formula; space group; theory; remark; heat of formation [eV atom⁻¹]
niobium ruthenium silicide (NbRu5Si4); No. 123; DFT (PBEsol); -; -0.6
barium palladium oxide (BaPd2O3); No. 65; DFT (PBEsol); -; -1.2
HfRh2P2; P-3m1; rMS-RPBEl; -; -0.9
Li-Zn compound Li9Zn2; No. 12; r2SCAN meta-GGA; -; -0.1
SnSi5Ge6; No. 156; DFT-LDA; doubtful: it includes the strain energy of another functional's geometry; 0.1
In-Ga compound InGa2; No. 139; r2SCAN meta-GGA; -; 0.1
iron cobalt silicide (FeCoSi); No. 194; mBEEF; doubtful: it includes the strain energy of another functional's geometry; -0.3
silver indium hydride (Ag2InH5); No. 63; r2SCAN meta-GGA; doubtful: it includes the strain energy of another functional's geometry; 0.4
ordered Cs0.75Na0.25Se; No. 71; MS2; doubtful: it includes the strain energy of another functional's geometry; -1.0
zirconium titanium tin sulfide (ZrTiSnS6); No. 146; DFT-LDA; -; -1.2
Ti2Co3Zn; R-3m; RPA@r2SCAN; doubtful: it includes the strain energy of another functional's geometry; -0.2
Cu2MgI4; Cmmm; r2SCAN meta-GGA; -; -0.6
Ti-Ni-Au compound TiNi4Au; No. 216; optB88-vdW; -; -0.3
Ta-Cr-Os compound Ta2CrOs; No. 123; DFT (PBEsol); -; -0.3
Lu4CSeS; No. 74; PET-MAD-S 1.6 (machine-learned potential); -; -1.3
Hf5NbC3; P31m; HSE06 hybrid DFT; -; -0.7
C46H44N6Se2; No. 2; HSE06+D3(BJ); doubtful: it includes the strain energy of another functional's geometry; 0.0
yttrium nickel boride (YNi2B2); No. 70; r2SCAN meta-GGA; -; -0.5
KNaPo; P4/nmm; PET-MAD-S 1.6 (machine-learned potential); -; -1.1
Ba2SrWO6; C2/m; r2SCAN meta-GGA; -; -3.0
PtAg2Sn4; C2/m; PET-OMat-S (machine-learned potential); -; -0.2
Mn-Fe-Pt-Pd compound MnFe8Pt3Pd4; No. 99; TM; doubtful: it includes the strain energy of another functional's geometry; -0.1
SrLaZn2Si2; C2/m; N12; doubtful: it includes the strain energy of another functional's geometry; -0.5
YTa4Mn5; P4/mmm; PET-OMat-S (machine-learned potential); -; -0.1
Sc2GeSe; P3m1; OFR2; -; -1.2
Tl4Hg2SeS; No. 10; DFT (PBEsol); -; -0.2
PbCu2GeO4; I222; MACE-MPA-0 (machine-learned potential); -; -1.1
CTe2; No. 167; SCAN+rVV10; doubtful: it includes the strain energy of another functional's geometry; 1.2
MgSO; No. 44; MS1; -; -1.3
Sn3HfS7Se; No. 160; DFT (PBEsol); -; -0.7
Cs3TaO4; I-42m; DFT-LDA; -; -2.6
Ni8PdAu3; P-6m2; r2SCAN meta-GGA; -; 0.2